Simulation summary

## gas-phase oxidative addition RhCp(CO) + CH3OH → RhH(CH3O)Cp(CO)
PW6B95-D3(BJ)//ωB97X-D3(BJ) results
remark: the same calculation in ωB97M-V missed its lab check on transition metals' reaction enthalpies
ΔH_r(T = 298 K): -40.1 kJ mol⁻¹